Crystal; System; Method; Remark; E_seg relative to the same defect in bulk CoSi (negative = bound) [eV]
diffusion of the Si self-interstitial along the coincidence interface of B20 CoSi(001) with Ti-terminated TiN(111); matched at 6:15 surface cells, rotated by 0°, TiN strained by 1.5% and -2.4%; RPBE; "the same calculation in r2SCAN missed its lab check; an idealized interface; not relaxed in its magnetic state; the defect's lowest form includes an antisite, and might come apart; the interface was relaxed in a higher electronic state"; -4.30